We ran DFT-HSE06 on Sn_As in NaH4AsO5 (space group P2_1/m) (on 1 of 4 sublattice sites) and found that its calculated widest gap in the density of states around EF is 2.756 eV, its calculated occupied-unoccupied gap is 2.699 eV, its total spin moment per cell is 1 μB and its maximum site-projected spin moment is 0.870 μB.
When Co4CuAg5Al4 (space group P-1) is calculated with MACE-MPA-0 (machine-learned potential), the E_f is -0.02 eV per atom.
When TiTaSb (space group I4/mmm) is calculated with DFT-HSE06 (remark: doubtful: it includes the strain energy of another functional's geometry), the E_f is -0.42 eV per atom.
When BaLaCuS3(010) (space group P2_1/m) (4.1 Å thick) is calculated with DFT-r2SCAN, the VBM depth below vacuum is 4.24 eV.
We ran r²SCAN+SOC on Lu2Ni2In(100) (space group P4/mbm) (10.8 Å thick) and found that its calculated energy gap is 0.00 eV.
When Y2Si3Ge3 (space group C2/m) is calculated with DFT-HSE06, the calculated energy gap is 0.00 eV.
When neutral Nb_W in TiNbW2Al12 (space group Pmmm) (32-atom host supercell, chemical potentials taken from the elemental phases) is calculated with r²SCAN+SOC (remark: doubtful: it includes the strain energy of another functional's geometry), the energy of formation is -1.44 eV.
We ran DFT-PBEsol on Nb2Si(100) (space group I4/mcm) (12.3 Å thick) and found that its surface energy γ is 3.16 J/m².
We ran WC on theta-CuGa2(001) (11.5 Å thick) and found that its DOS within ~0.2 eV of EF is 0.407 states/eV per atom.
When neutral Sc_Zn in Sc2HfZn6 (space group P6/mmm) (supercell of 27 atoms) is calculated with DFT-PBEsol, the DOS within ~0.4 eV of EF is 0.635 states/eV per atom.
When a (001) film of CaCrO3 (about 8 Å thick, with Se for the outermost O) is calculated with MVS, the magnetic moment is 0.53 μ_B/atom.
When Co3Si(101) (space group I4/mcm) (4.0 Å thick) is calculated with PBEsol+SOC, the DOS within ~0.2 eV of EF is 1.249 states/eV per atom, the maximum site-projected spin moment is 1.378 μB and the largest absolute orbital contribution to an atom's magnetic moment is 0.066 μB.